Simulation summary

- TiCu₃Au₂ in C2/m, monoclinic: DFT (r2SCAN) largest atomic magnetic moment 0.64 Bohr magnetons, Js 0.00 T, absolute spin polarisation at the Fermi level 0.00 %, energy of the lowest non-ferromagnetic order relative to the ferromagnetic state -12.6 meV per magnetic atom
- YCo₂Cu₃ in P6/mmm, hexagonal, double counting: fixed, bands: pbesol, kelvin: 600: PBEsol+DMFT at 600 K with a fixed double counting magnetic-ion share of the DMFT DOS at the gap edge where that share is smaller (0 if gapless or if a wide band sets the gap) 0.00 %
- Mn2Ni in Pnma, (010) surface: DFT (r2SCAN) surface energy 1.93 J/m2
- Zr₃Co₃NiSn₃ in P3m1, trigonal: DFT (r2SCAN) shear elastic modulus 76 GPa, Young modulus 192 GPa
- MoO2F in P4/mmm: r2SCAN+rVV10 calculated bandgap 0.00 eV
- CoAl₂ in I4/mmm, tetragonal: DFT (r2SCAN) largest atomic magnetic moment 0.60 Bohr magnetons, Js 0.00 T, absolute spin polarisation at the Fermi level 0.00 %, energy of the lowest non-ferromagnetic order relative to the ferromagnetic state -10.3 meV per magnetic atom
- YVCo₃ in Pmmn, orthorhombic: DFT (r2SCAN) density 6.87 g cm⁻³, energy above the lowest-energy combination of other phases 55 meV/atom, E_coh per atom 4.68 eV/atom, total density of states (TDOS) at EF 0.51 per eV per atom
- Cu₂MgO₄ in Imma, orthorhombic: r2SCAN+U ΔHf -1.17 eV/atom